According to SOGGA, full-Heusler SnPd$_2$Y (at 5 gigapascals) has a calculated VBM–CBM gap of 0.00 eV. Measurements on SnPd2Y (D0_3 (BiF3 type), Fm-3m) at ambient pressure find a band gap of 0 eV (a metal, no gap).

According to DFT-PBEsol, Sr2MgTeO6 (C2/m) has a calculated VBM–CBM gap of 2.65 eV.

At the DFT-HSE06 level, rhombohedral NbW$_4$Ta$_2$ (R$\bar{3}$m, #166) shows a calculated VBM–CBM gap of 0.00 eV.

At the DFT-HSE06 level, cubic La$_3$CdO (Pm$\bar{3}$m, #221) shows a calculated VBM–CBM gap of 0.00 eV.